First-principles data

## monoclinic YMgAg4 (space group C2/m, no. 12)
r2SCAN results
plasma frequency: 5.23 eV
rms Fermi velocity: 7.08 ×10⁵ m/s
resistivity times mean free path: 13.3 ×10⁻¹⁶ Ω m²
lowest plasma frequency: 5.10 eV
highest plasma frequency: 5.42 eV
resistivity times mean free path along best axis: 12.6 ×10⁻¹⁶ Ω m²

## monoclinic Sr2InSn3 (space group Cm, no. 8)
r2SCAN results
plasma frequency: 3.31 eV
rms Fermi velocity: 5.37 ×10⁵ m/s
resistivity times mean free path: 26.3 ×10⁻¹⁶ Ω m²
lowest plasma frequency: 3.05 eV
highest plasma frequency: 3.55 eV
resistivity times mean free path along best axis: 23.9 ×10⁻¹⁶ Ω m²

## orthorhombic SrMgIn4 (space group Immm, no. 71)
r2SCAN results
plasma frequency: 4.70 eV
rms Fermi velocity: 8.02 ×10⁵ m/s
resistivity times mean free path: 18.8 ×10⁻¹⁶ Ω m²
lowest plasma frequency: 4.05 eV
highest plasma frequency: 5.06 eV
resistivity times mean free path along best axis: 16.5 ×10⁻¹⁶ Ω m²

## monoclinic Sc6PS2 (space group C2/m, no. 12)
r2SCAN results
plasma frequency: 2.06 eV
rms Fermi velocity: 2.41 ×10⁵ m/s
resistivity times mean free path: 29.4 ×10⁻¹⁶ Ω m²
lowest plasma frequency: 1.88 eV
highest plasma frequency: 2.27 eV
resistivity times mean free path along best axis: 24.5 ×10⁻¹⁶ Ω m²

## CaMn4Ge6 (space group I-42m)
r2SCAN results
plasma frequency: 1.19 eV
rms Fermi velocity: 1.76 ×10⁵ m/s
resistivity times mean free path: 67.5 ×10⁻¹⁶ Ω m²
lowest plasma frequency: 1.17 eV
highest plasma frequency: 1.22 eV
resistivity times mean free path along best axis: 64.6 ×10⁻¹⁶ Ω m²

## La2Pd3AgGe4 (space group P-4m2)
r2SCAN results
plasma frequency: 4.74 eV
rms Fermi velocity: 6.28 ×10⁵ m/s
resistivity times mean free path: 14.1 ×10⁻¹⁶ Ω m²
lowest plasma frequency: 3.70 eV
highest plasma frequency: 5.19 eV
resistivity times mean free path along best axis: 11.9 ×10⁻¹⁶ Ω m²

## hexagonal Y3Mg2Cu3 (space group P63/mcm, no. 193)
r2SCAN results
plasma frequency: 2.60 eV
rms Fermi velocity: 2.85 ×10⁵ m/s
resistivity times mean free path: 22.4 ×10⁻¹⁶ Ω m²
lowest plasma frequency: 2.44 eV
highest plasma frequency: 2.89 eV
resistivity times mean free path along best axis: 17.8 ×10⁻¹⁶ Ω m²

## rhombohedral YScAu4Al2 (space group R-3m, no. 166)
r2SCAN results
plasma frequency: 5.69 eV
rms Fermi velocity: 7.98 ×10⁵ m/s
resistivity times mean free path: 12.5 ×10⁻¹⁶ Ω m²
lowest plasma frequency: 5.13 eV
highest plasma frequency: 5.95 eV
resistivity times mean free path along best axis: 11.6 ×10⁻¹⁶ Ω m²

## orthorhombic ScIr2Si4 (space group Pnma, no. 62)
r2SCAN results
plasma frequency: 3.22 eV
rms Fermi velocity: 5.44 ×10⁵ m/s
resistivity times mean free path: 27.0 ×10⁻¹⁶ Ω m²
lowest plasma frequency: 1.77 eV
highest plasma frequency: 4.67 eV
resistivity times mean free path along best axis: 13.2 ×10⁻¹⁶ Ω m²

## GdAu (space group Pm-3m)
r2SCAN results
plasma frequency: 4.96 eV
rms Fermi velocity: 6.50 ×10⁵ m/s
resistivity times mean free path: 13.7 ×10⁻¹⁶ Ω m²

## cubic MoMnIrGe (space group F-43m, no. 216)
r2SCAN results
plasma frequency: 2.84 eV
rms Fermi velocity: 3.69 ×10⁵ m/s
resistivity times mean free path: 24.8 ×10⁻¹⁶ Ω m²
spin polarisation of current: 49 %

## Sr2CaPt4Ge3 (space group P-4m2)
r2SCAN results
plasma frequency: 3.69 eV
rms Fermi velocity: 4.38 ×10⁵ m/s
resistivity times mean free path: 17.8 ×10⁻¹⁶ Ω m²
lowest plasma frequency: 3.11 eV
highest plasma frequency: 3.96 eV
resistivity times mean free path along best axis: 15.4 ×10⁻¹⁶ Ω m²

## monoclinic V5Mn (space group C2/m, no. 12)
r2SCAN results
plasma frequency: 4.81 eV
rms Fermi velocity: 3.33 ×10⁵ m/s
resistivity times mean free path: 7.79 ×10⁻¹⁶ Ω m²
lowest plasma frequency: 3.82 eV
highest plasma frequency: 6.01 eV
resistivity times mean free path along best axis: 4.89 ×10⁻¹⁶ Ω m²

## orthorhombic Ni5ZnAl6 (space group Cmmm, no. 65)
r2SCAN results
plasma frequency: 5.90 eV
rms Fermi velocity: 7.44 ×10⁵ m/s
resistivity times mean free path: 11.0 ×10⁻¹⁶ Ω m²
lowest plasma frequency: 5.55 eV
highest plasma frequency: 6.21 eV
resistivity times mean free path along best axis: 10.0 ×10⁻¹⁶ Ω m²

## trigonal AgMnSe2 (space group P-3m1, no. 164)
r2SCAN results
plasma frequency: 2.86 eV
rms Fermi velocity: 4.26 ×10⁵ m/s
resistivity times mean free path: 29.6 ×10⁻¹⁶ Ω m²
lowest plasma frequency: 2.48 eV
highest plasma frequency: 3.49 eV
resistivity times mean free path along best axis: 19.6 ×10⁻¹⁶ Ω m²

## tetragonal NbNiRu2 (space group P4/mmm, no. 123)
r2SCAN results
plasma frequency: 6.14 eV
rms Fermi velocity: 4.86 ×10⁵ m/s
resistivity times mean free path: 7.23 ×10⁻¹⁶ Ω m²
lowest plasma frequency: 5.71 eV
highest plasma frequency: 6.35 eV
resistivity times mean free path along best axis: 6.73 ×10⁻¹⁶ Ω m²

## rhombohedral Mn2Co5Ga3 (space group R-3m, no. 166)
r2SCAN results
plasma frequency: 2.84 eV
rms Fermi velocity: 2.91 ×10⁵ m/s
resistivity times mean free path: 19.8 ×10⁻¹⁶ Ω m²
lowest plasma frequency: 0.38 eV
highest plasma frequency: 3.46 eV
resistivity times mean free path along best axis: 13.3 ×10⁻¹⁶ Ω m²

## tetragonal MnPd3Ga2 (space group P4/mmm, no. 123)
r2SCAN results
plasma frequency: 4.95 eV
rms Fermi velocity: 6.04 ×10⁵ m/s
resistivity times mean free path: 13.3 ×10⁻¹⁶ Ω m²
lowest plasma frequency: 3.41 eV
highest plasma frequency: 5.56 eV
resistivity times mean free path along best axis: 10.5 ×10⁻¹⁶ Ω m²

## NbV5Sb2 (space group P-4m2)
r2SCAN results
plasma frequency: 1.77 eV
rms Fermi velocity: 2.18 ×10⁵ m/s
resistivity times mean free path: 36.6 ×10⁻¹⁶ Ω m²
lowest plasma frequency: 1.75 eV
highest plasma frequency: 1.79 eV
resistivity times mean free path along best axis: 36.6 ×10⁻¹⁶ Ω m²

## SrMgPdSn2 (space group I-4m2)
r2SCAN results
plasma frequency: 4.35 eV
rms Fermi velocity: 6.77 ×10⁵ m/s
resistivity times mean free path: 18.9 ×10⁻¹⁶ Ω m²
lowest plasma frequency: 4.23 eV
highest plasma frequency: 4.41 eV
resistivity times mean free path along best axis: 17.9 ×10⁻¹⁶ Ω m²

## tetragonal CaPt3As (space group P4/nmm, no. 129)
r2SCAN results
plasma frequency: 3.69 eV
rms Fermi velocity: 4.15 ×10⁵ m/s
resistivity times mean free path: 16.2 ×10⁻¹⁶ Ω m²
lowest plasma frequency: 3.58 eV
highest plasma frequency: 3.92 eV
resistivity times mean free path along best axis: 13.4 ×10⁻¹⁶ Ω m²

## tetragonal CsEuAg2Te4 (space group P4mm, no. 99)
r²SCAN+rVV10 results
plasma frequency: 3.86 eV
rms Fermi velocity: 6.42 ×10⁵ m/s
resistivity times mean free path: 33.6 ×10⁻¹⁶ Ω m²
lowest plasma frequency: 0.08 eV
highest plasma frequency: 4.72 eV
resistivity times mean free path along best axis: 22.5 ×10⁻¹⁶ Ω m²

## monoclinic Ca2GaBr (space group P21/m, no. 11)
r²SCAN+rVV10 results
plasma frequency: 0.46 eV
rms Fermi velocity: 1.41 ×10⁵ m/s
resistivity times mean free path: 374 ×10⁻¹⁶ Ω m²
lowest plasma frequency: 0.37 eV
highest plasma frequency: 0.56 eV
resistivity times mean free path along best axis: 287 ×10⁻¹⁶ Ω m²

## rhombohedral Na3Mn3CrS8 (space group R-3m, no. 166)
r2SCAN results
plasma frequency: 1.90 eV
rms Fermi velocity: 3.07 ×10⁵ m/s
resistivity times mean free path: 45.1 ×10⁻¹⁶ Ω m²
lowest plasma frequency: 0.95 eV
highest plasma frequency: 2.23 eV
resistivity times mean free path along best axis: 33.6 ×10⁻¹⁶ Ω m²

## monoclinic LaCoAl (space group C2/m, no. 12)
r2SCAN results
plasma frequency: 2.74 eV
rms Fermi velocity: 3.01 ×10⁵ m/s
resistivity times mean free path: 22.0 ×10⁻¹⁶ Ω m²
lowest plasma frequency: 2.18 eV
highest plasma frequency: 3.44 eV
resistivity times mean free path along best axis: 13.9 ×10⁻¹⁶ Ω m²

## tetragonal La2Pt2Au (space group P4/mbm, no. 127)
r2SCAN results
plasma frequency: 3.64 eV
rms Fermi velocity: 4.20 ×10⁵ m/s
resistivity times mean free path: 17.3 ×10⁻¹⁶ Ω m²
lowest plasma frequency: 3.56 eV
highest plasma frequency: 3.80 eV
resistivity times mean free path along best axis: 15.4 ×10⁻¹⁶ Ω m²

## cubic NaMn7O12
r²SCAN+U results
plasma frequency: 2.63 eV
rms Fermi velocity: 3.72 ×10⁵ m/s
resistivity times mean free path: 27.5 ×10⁻¹⁶ Ω m²
spin polarisation of current: 100 %

## monoclinic PdGe14Si17 (space group Pm, no. 6)
r2SCAN results
plasma frequency: 1.20 eV
rms Fermi velocity: 3.54 ×10⁵ m/s
resistivity times mean free path: 138 ×10⁻¹⁶ Ω m²
lowest plasma frequency: 0.15 eV
highest plasma frequency: 2.00 eV
resistivity times mean free path along best axis: 51.9 ×10⁻¹⁶ Ω m²

## hexagonal Ca2YNi6Zn9 (space group P6/mmm, no. 191)
r2SCAN results
plasma frequency: 4.20 eV
rms Fermi velocity: 4.40 ×10⁵ m/s
resistivity times mean free path: 13.6 ×10⁻¹⁶ Ω m²
lowest plasma frequency: 3.23 eV
highest plasma frequency: 5.65 eV
resistivity times mean free path along best axis: 8.43 ×10⁻¹⁶ Ω m²

## orthorhombic Ir2Zn3Al8 (space group Cmmm, no. 65)
r2SCAN results
plasma frequency: 5.23 eV
rms Fermi velocity: 7.23 ×10⁵ m/s
resistivity times mean free path: 13.7 ×10⁻¹⁶ Ω m²
lowest plasma frequency: 4.46 eV
highest plasma frequency: 6.17 eV
resistivity times mean free path along best axis: 10.2 ×10⁻¹⁶ Ω m²

## orthorhombic Ca6InSi2 (space group Immm, no. 71)
r2SCAN results
plasma frequency: 2.03 eV
rms Fermi velocity: 3.13 ×10⁵ m/s
resistivity times mean free path: 54.4 ×10⁻¹⁶ Ω m²
lowest plasma frequency: 0.94 eV
highest plasma frequency: 3.18 eV
resistivity times mean free path along best axis: 33.0 ×10⁻¹⁶ Ω m²

## tetragonal TiV2Mo5 (space group I4/mmm, no. 139)
r2SCAN results
plasma frequency: 7.49 eV
rms Fermi velocity: 6.93 ×10⁵ m/s
resistivity times mean free path: 6.49 ×10⁻¹⁶ Ω m²
lowest plasma frequency: 7.47 eV
highest plasma frequency: 7.52 eV
resistivity times mean free path along best axis: 6.42 ×10⁻¹⁶ Ω m²